DFT results

Crystal; Symmetry; Functional; Lowest optical-branch frequency at the BZ center (negative for an imaginary mode) [cm^-1]
TiS2; P-3m1, #164; r2SCAN+rVV10; 148.5